gas-phase dissociative ionization e⁻ + Hacac → acac + H⁺ + 2 e⁻, parent molecule: acetylacetone (enol), acac: the neutral radical of the acetylacetonato ligand by CCSD(T)//ωB97X-D3(BJ) => 0 K thermochemical threshold energy 17.65 eV
amorphous phase of In-Ga-Zn-O with 1:1:4 cation stoichiometry, Zn atom (bonded to 4 O at 1.92 to 2.08 Å), pristine structure from quench run 4 by LAK on r²SCAN geometries (remark: such values missed their lab check; a learned potential made the glass) => zinc-67 quadrupolar coupling C_Q 21.2 MHz
C-type Y2O3, O self-interstitial, +1 charge state, S = 1/2, symmetry close to C1 by DD-PBE0 on HSE06 geometries => total oxygen spin population 1.01 electrons, total yttrium spin population -0.01 electrons
Hf0.5Zr0.5O2:Ga (Pca2₁, 12.5% cation-site substitution, 3.12% of O sites vacant for charge balance), cell and ions relaxed to zero stress, single Hf14Zr14Ga4O62 SQS cell, single-domain state, 1 along the long axis, 3 along P measured from the fluorite phase by PBEsol (remark: not checked against measurements) => piezoelectric tensor component d33 -2.1 pm/V, piezoelectric tensor component d31 -2.6 pm/V, piezoelectric tensor component d32 -3.0 pm/V, piezoelectric tensor component d15 -2.0 pm/V, piezoelectric tensor component d24 9.5 pm/V, d33,f of a substrate-clamped film along the c axis -3.86 pm/V
the reaction Mo(PhEt)2(g) + 16 H2O(g) → Mo(s) + 16 CO(g) + 26 H2(g), PhEt: ethylbenzene by optB88-vdW//rev-vdW-DF2 (remark: this method missed its lab check, putting depositions too far uphill) => reaction energy from total electronic energies 25.84 eV, reaction free energy at 200 °C with each gas at 1 bar 4.36 eV, reaction free energy at 300 °C with each gas at 1 bar 1.04 eV, reaction free energy at 400 °C with each gas at 1 bar -2.32 eV
gaseous bis(cyclopentadienyl)osmium (OsCp2), Os atom (bonded to 10 C), isolated gas-phase molecule by r²SCAN on r²SCAN+rVV10 geometries => Bader charge on Os in the ground state 0.65 e, Bader charge on Os in the core-hole state, including the charge of the hole 0.38 e
Cl-loss channel forming RhBr2⁻ in DEA to gaseous RhClBr2 by ωB97M-V//ωB97X-D3(BJ) (remark: not checked against measurements; a ground state's spin is unsure) => 0 K thermochemical threshold energy -1.45 eV
reaction Ti(N(CH3)2)3(Cp)* → Ti(CH3NCH2)(N(CH3)2)2(Cp)* + H* on Al-terminated Al3Ti(110) by r²SCAN+rVV10//rev-vdW-DF2 (remark: the same calculation in rev-vdW-DF2 missed its lab check) => Ea from the adsorbed reactant 1.27 eV, apparent activation energy relative to the gas-phase reactant 0.08 eV
clean MgO(100), N atom (bonded to 3 Si, and to Mg of the surface) of intact adsorbed trisilylamine, coverage = 0.71/nm2 by r²SCAN on r²SCAN+rVV10 geometries (remark: at best metastable, as a reacted form is lower) => Bader charge on N in the ground state -2.30 e, Bader charge on N in the core-hole state, including the charge of the hole -1.74 e, Bader electron gain ΔN of the adsorbate in response to core ionization (overestimates the transferred charge) 0.16
NiAl (Pm-3m), isolated 2.23 nm thick (110) slab, 11-layer slab at 300 K, current in the [001] direction by PBEsol on rescaled r²SCAN geometries (remark: not checked against measurements) => ballistic conductance divided by width (Gb/W) 27.5 G₀/nm, Sharvin conductance per unit area 0.958 ×10¹⁵ S/m², ballistic conductance per unit area relative to bulk 0.963, σ/σ_bulk (same constant τ) 0.823
aqueous oxidation of the Ge-Ge bond of GeH2(GeH3)-GeH3 (a cluster model of germanium) by H2O2 with HCl, one-step oxidation mechanism, with 3 additional explicit waters, etchant as a preformed complex at 1 M by ωB97M-V/C-PCM//B3LYP-D4 (remark: this method missed its lab check; probably too high, as this functional overestimates saddles with a long O-O bond; ωB97M-V's barriers for Ge and SiGe are far above those from measured etch rates) => effective activation Gibbs energy at 25 °C (maximum rise above the lowest preceding minimum, reactants included) 161.4 kJ/mol, decadic logarithm of the Eyring–Polanyi rate per bond in s⁻¹ at 25 °C with the pre-formed etchant complex at 1 mol dm⁻³ -15.5
α-AlF3(11-20) slab, reaction Al(CH3)2* + F* → Al vacancy + AlF(CH3)2(g) at a top Al atom (originally bonded to 5 F), in-plane supercell area: 1.39 nm2 by ωB97M-V//r²SCAN+rVV10 (remark: not checked against measurements; a state may be metastable) => E_des of the etch product 2.60 eV